DFT-LDA gives antipolar orthorhombic (Pbca) ZrO2 with Si on 6.25% of the cation sites (clamped to the polar phase's (001) plane at +2% biaxial strain, in its own lowest orientation, one quasi-random Zr30Si2O64 cell) (remark: not checked against measurements) a total energy minus that of the monoclinic film of 90.6 meV per formula unit. GGA-PBEsol gives polar orthorhombic (Pca21) Hf₀.₅Zr₀.₅O₂ with Al on 6.25% of the cation sites and compensating vacancies on 1.56% of the O sites (epitaxially strained to the (111) plane of the polar phase at +3% biaxial strain, in its own lowest-energy orientation, single Hf₁₅Zr₁₅Al₂O₆₃ SQS) (remark: not checked against measurements; the best-oriented polar phase is strongly distorted) a total energy minus that of the monoclinic film of 39.0 meV per formula unit. DFT-LDA predicts that polar orthorhombic Hf₀.₅Zr₀.₅O₂ with Ge substituting for 6.25% of the cations (epitaxially strained to the (001) plane of the polar phase at +3% biaxial strain, in its own lowest-energy orientation, single Hf₁₅Zr₁₅Ge₂O₆₄ SQS) (remark: not checked against measurements; the best-oriented polar phase is strongly distorted) has a total energy minus that of the monoclinic film of 75.5 meV per formula unit. r²SCAN gives the antipolar Pbca phase of Hf₀.₅Zr₀.₅O₂ with 6.25% Si substitution on the cation sublattice (epitaxially strained to the (111) plane of the polar phase at +1% biaxial strain, in its own lowest-energy orientation, single Hf₁₅Zr₁₅Si₂O₆₄ SQS) (remark: not checked against measurements; the monoclinic phase is strongly distorted) a total energy minus that of the monoclinic film of 15.8 meV per formula unit. DFT-LDA gives polar orthorhombic ZrO₂ with Ge substituting for 6.25% of the cations (epitaxially strained to the (001) plane of the polar phase at +3% biaxial strain, in its own lowest-energy orientation, single Zr₃₀Ge₂O₆₄ SQS) (remark: not checked against measurements) a total energy minus that of the monoclinic film of 72.0 meV per formula unit. HSE06 on r2SCAN+rVV10 geometries predicts that antipolar orthorhombic (Pbca) HfO2 with Ti on 6.25% of the cation sites (clamped to the polar phase's (001) plane at +3% biaxial strain, in its own lowest orientation, one quasi-random Hf30Ti2O64 cell) (remark: not checked against measurements) has a total energy minus that of the monoclinic film of 122.0 meV per formula unit.